According to PET-OMat-S (machine-learned potential), Hf3Zr2CN4 (R3m) has a lowest optical phonon frequency at Γ (imaginary shown as negative) of 77.72 cm-1.